Crystal, Space group, Functional, Hole mass (harmonic mean over directions) [m_e], Shear modulus (Hill average) [GPa], Young's modulus (Hill average) [GPa], Highest zone-centre vibration of the computed cell [cm⁻¹], Energy of mixing from LaI3 and AsI3 in the R-3 structure [meV/atom], Poisson's ratio (Hill average)
LaAsI6, "R3, No. 146", PBE+D3(BJ), 1.715, 5.84, 15.01, 170.9, 15.59, 0.284